crystal & space group & theory & remark & net magnetization [μB/atom] \\
\hline
orthorhombic IrBa2HO3 & Immm & DFT-r2SCAN & - & 0.00 \\
hexagonal MoOsScZnBa4O12 & P63mc & r2SCAN+U+rVV10 & - & 0.00 \\
orthorhombic lanthanum manganese boride (LaMn2B6) & Immm & DFT-r2SCAN & - & 0.00 \\
orthorhombic rubidium beryllium antimonide (RbBeSb) & Cmce & DFT-r2SCAN & - & 0.00 \\
trigonal manganese indium titanium telluride (Mn2InTiTe5) & P3m1 & r2SCAN+rVV10 & - & 0.00 \\
orthorhombic AlOI & Pca21 & r2SCAN+rVV10 & - & 0.00 \\
triclinic Y2RuO7 & P-1 & r2SCAN+rVV10 & - & 0.00 \\
monoclinic iron indium iridium sulfide (FeInIrS5) & C2/m & r2SCAN+rVV10 & the magnetic order is undecided & 0.04 \\